DFT results

TaCrMn [Imma] / r²SCAN / worst-axis ρ0λ 15.9 ×10⁻¹⁶ Ω m²
Ni13Ga5 [C2/m] / r²SCAN / total magnetic moment per atom 0.02 μB per atom
La₂CuFeO₆ [P2₁/c] / r2SCAN+U / local magnetic moment on Cu -0.87 μB / local magnetic moment on Fe 3.76 μB
RbSrPuBr₆ [P3̄1c] / r2SCAN+U / Pu spin moment magnitude (with SOC) 4.65 μB / total ms (with SOC) 4.86 μB per formula unit
ScZrCo10 [Pmmm] / r²SCAN / avg. Bader vol. (Sc) 10.8 Å3 / avg. Bader vol. (Zr) 13.9 Å3 / avg. Bader vol. (Co) 13.1 Å3
KAg2RuBr8 [P-1] / r2SCAN+rVV10 / minimum ruthenium–bromine bond distance d_min 2.47 Å / minimum silver–bromine bond distance d_min 2.60 Å / minimum potassium–bromine bond distance d_min 3.18 Å
La₃IrAl₃Sn₂ [P6̄2m] / r²SCAN / imaginary part of the interband dielectric function at 3 eV 19 / imaginary part of the interband dielectric function at 5 eV 8.7
Zr₃TiSn [P2₁/c] / r²SCAN / computed electronic band gap Eg with SOC included 0.00 eV